First-principles data

When monoclinic SnBi4S7 (Cm) is calculated with WC, the conduction-band effective mass is 0.27 m₀.
When tetragonal Pb5S2SeTe2 (I4mm) (+2.4% biaxial strain in the (110) plane, other dimensions held) is calculated with LAK, the conduction-band effective mass is 1.25 m₀.